Simulation summary

| compound | system | theory | remark | result |
|---|---|---|---|---|
| adsorbate-free Ir (111) facet | Cl atom (bonded to Ta, and to Ir of the surface; one of 4 alike) of intact adsorbed TaCl5, surface coverage 0.98 nm⁻² | RPBE ΔSCF on r2SCAN+rVV10 geometries | not checked against measurements | Cl 2p3/2 BE shift (adsorbate-free surface's work function added, ref. Ta-bound Cl in TaCl₅ gas, 2.27 Å from its non-H neighbor) -2.47 eV |
| bare Si(111), with adatoms and rest atoms (2×2) | Cl atom (in Cl3Hf; bonded to Hf; one of 3 alike) of reacted HfCl4 (split into Cl3Hf (on Si) and Cl (on Si)), surface coverage 0.65 nm⁻² | PBEsol ΔSCF on r2SCAN+rVV10 geometries | not checked against measurements; the real surface's full reconstruction is left out; other products may be lower | ΔBE(Cl 2p3/2) vs. Cl bonded to Hf in HfCl₄(g) -2.72 eV |